Calculated properties

formula  symmetry  functional  remark  energy relative to the composition-weighted average of Li₃Bi and Li₃Sb in their P63/mmc forms [meV/atom]
Li₁₂Bi₃Sb  No. 44  HSE06  doubtful: it includes the strain energy of another functional's geometry  0.880